Calculated properties

Ag2SiSeS2 (#36) by r2SCAN+rVV10 → net magnetization 0.00 μB per atom
BaPdS2 (#63) by r2SCAN+rVV10 → net magnetization 0.00 μB per atom
SrAcGaTiO6 (#129) by PBE0 → net magnetization 0.00 μB per atom
LaY(BO3)2 (#31) by DFT-HSE06 → net magnetization 0.00 μB per atom
BaHo2PdO5 (#127) by DFT-r2SCAN (remark: 4f moments left out) → net magnetization 0.00 μB per atom
Sr2Br3F13 (#2) by PBE0 → net magnetization 0.00 μB per atom
YC (C2/m) by r2SCAN+rVV10 (remark: the magnetic order is undecided) → net magnetization 0.10 μB per atom
CoFeVO4 (P41) by r2SCAN+U → net magnetization 0.00 μB per atom
Ir7Al (#225) by DFT-r2SCAN → net magnetization 0.00 μB per atom
ErHgTl (#186) by DFT-r2SCAN (remark: 4f moments left out) → net magnetization 0.00 μB per atom
VBO4 (#20) by DFT-r2SCAN → net magnetization 0.00 μB per atom
orthorhombic YF3 (Pnma) by HSE06+D3 → net magnetization 0.00 μB per atom
RbZnCl3 (#62) by r2SCAN+rVV10 → net magnetization 0.00 μB per atom
LaSb3Te6 (#160) by optB86b-vdW → net magnetization 0.00 μB per atom
CuSi2P3 (#144) by r2SCAN+rVV10 → net magnetization 0.00 μB per atom
SrZnSnBi (#139) by DFT-r2SCAN → net magnetization 0.00 μB per atom